{"compound": "TaVO₅", "space_group": "P4/nmm", "system": "tin-on-vanadium substitution (Sn(V)), site fraction 1/4", "method": "B3LYP", "computed max. energy gap near E_F [eV]": 2.970, "computed energy gap between occupied and unoccupied states [eV]": 0.000, "total spin moment m_s of the cell [μ_B]": 1, "highest spin moment of any atom [μ_B]": 0.082}
{"compound": "NbMo2SSe5", "system": "neutral Se vacancy (site 1 of 5) in a sheet, 27-atom cell", "method": "PBEsol", "remark": "doubtful", "work function [eV]": 5.35}
{"compound": "Cu₂Ga₂STe₃", "space_group": "C2", "method": "r2SCAN", "a-axis lattice constant [angstrom]": 12.94, "lattice constant b [angstrom]": 5.869, "c-axis length [angstrom]": 5.851}
{"compound": "RbWBr₆", "space_group": "R-3m", "method": "PBEsol", "volume per atom [Å3/atom]": 31.9}
{"compound": "Pt₂SSe", "space_group": "P-4m2", "system": "neutral missing platinum atom (v(Pt)), 32-site supercell", "method": "LAK", "computed max. energy gap near E_F [eV]": 0.507, "computed energy gap between occupied and unoccupied states [eV]": 0.067}
{"compound": "Fr₂KCdF₆", "space_group": "I4/m", "method": "r²SCAN+D3(BJ)-ATM", "remark": "doubtful: the average over energy may be far from the value at the Fermi level itself, and can even change the other way", "density of states within about 0.4 eV of the Fermi energy [states/eV per atom]": 0.570}
{"compound": "Mg₃Y₃IrPt₂", "space_group": "P31m", "system": "neutral magnesium on the yttrium site (Mg(Y)), 27-atom host supercell, chemical potentials taken from the elemental phases", "method": "r2SCAN", "E_form [eV]": 0.97}
{"compound": "Fe₃Co₅", "space_group": "P4mm", "system": "molybdenum-on-iron substitution (Mo(Fe)) (site 1 of 3), site fraction 1/12", "method": "r²SCAN+rVV10", "remark": "doubtful: it includes the strain energy of another functional's geometry", "substitution energy E_sub [eV]": 1.49}